When the reaction Ru(C6H6)(chd) → Ru(C6H6)* + chd (Ru(C6H6)(chd) = (benzene)(1,3-cyclohexadiene)ruthenium) at a full inhibitor layer of bis(dimethylamino)dimethylsilane (bound by SiMe2(NMe2)2 + H* → SiC4H12N* + C2H7N; 2.1 per nm²) on OH-terminated amorphous SiO2 (4.1 OH nm⁻²) (surface cell area 1.45 nm², p = 10 Pa) is calculated with transition-state theory on ωB97M-V//r2SCAN+rVV10 (remark: not checked against measurements; from a constrained structure, not a true saddle; includes a rearrangement of the surface; one patch of a glass that a learned potential made; the constraint may raise the top; the products lie above the transition state; the slab has a lower form; with estimated vibrations), the log₁₀ of the net reaction rate per surface site (s⁻¹) at 150 °C, side reactions ignored is -34.4, the log₁₀ of the net reaction rate per surface site (s⁻¹) at 250 °C, side reactions ignored is -27.1 and the log₁₀ of the net reaction rate per surface site (s⁻¹) at 350 °C, side reactions ignored is -22.3.
We ran transition-state theory on rev-vdW-DF2//r2SCAN+rVV10 on the reaction HexSH → C6H13S* + H* (by S-H scission; HexSH = hexanethiol) on bare Cu(111) (0.88 nm² cell, gas at 10 Pa) (remark: this method missed its lab check on sticking probabilities; assumes that the H is carried off; crowded by its periodic images) and found that its log₁₀ of the net reaction rate per surface site (s⁻¹) at 150 °C, side reactions ignored is 4.4, its log₁₀ of the net reaction rate per surface site (s⁻¹) at 250 °C, side reactions ignored is 4.3, its log₁₀ of the net reaction rate per surface site (s⁻¹) at 350 °C, side reactions ignored is 4.2 and its log₁₀ of the net reaction rate per surface site (s⁻¹) at 450 °C, side reactions ignored is 3.9.
We ran transition-state theory on optB88-vdW//r2SCAN+rVV10 on the reaction WF5* + H2 → WHF4* + HF on non-crystalline Si3N4 with 4.3 NH2 and 4.3 NH groups per square nanometre and WF5 grafted onto N by reaction of WF6 with a surface N-H group (HF released) (surface cell area 1.16 nm², p = 10 Pa) (remark: not checked against measurements; its edge-sharing tetrahedra may be unusually reactive; one patch of a glass that a learned potential made; the adsorbed product is no minimum; the precursor's own reaction is doubtful; the products lie above the transition state; the slab has a lower form) and found that its log₁₀ of the net reaction rate per surface site (s⁻¹) at 150 °C, side reactions ignored is -14.2, its log₁₀ of the net reaction rate per surface site (s⁻¹) at 250 °C, side reactions ignored is -10.4, its log₁₀ of the net reaction rate per surface site (s⁻¹) at 350 °C, side reactions ignored is -7.9 and its log₁₀ of the net reaction rate per surface site (s⁻¹) at 450 °C, side reactions ignored is -6.1.
We ran transition-state theory on optB88-vdW//r2SCAN+rVV10 on the reaction O-H* + MoCl5 → O-MoCl4* + HCl at a full inhibitor layer of benzotriazole (bound by benzotriazole + OH* → C6H4N3* + H2O; 3.6 per nm²) on amorphous Al2O3 with 7.2 OH per nm² (1.11 nm² cell, gas at 10 Pa) (remark: not checked against measurements; a structure isn't fully relaxed; from a constrained structure, not a true saddle; one patch of a glass that a learned potential made; the final products' energy is unknown; the slab has a lower form; with estimated vibrations) and found that its log₁₀ of the net reaction rate per surface site (s⁻¹) at 250 °C, side reactions ignored is -33.5, its log₁₀ of the net reaction rate per surface site (s⁻¹) at 400 °C, side reactions ignored is -26.6 and its log₁₀ of the net reaction rate per surface site (s⁻¹) at 550 °C, side reactions ignored is -22.1.